First-principles data

| Crystal | Case | Functional | ω_E (stiffest axis, all other atoms clamped) [cm-1] |
|---|---|---|---|
| 4H-SiC | carbon vacancy complexed with substitutional chlorine on the carbon site (V_C–Cl_C), 4H polytype, charge +2, C1 symmetry, atom: the defect's Cl, with 4 Si as neighbours | PBEsol at r2SCAN's lattice | 295 |